Calculated properties

| compound | symmetry | system | method | remark | magnetic moment [μ_B/atom] |
|---|---|---|---|---|---|
| TlMnAsI6(11-20) slab | P312, No. 149 | 7.3 Å thin film | PBEsol+SOC | - | 0.56 |
| Co2CuAl3 | P4/mmm | (101) surface, 8.1 Å film | r²SCAN | doubtful: the cells may be in different spin or electronic states, so their differences needn't come from the stated change | 0.32 |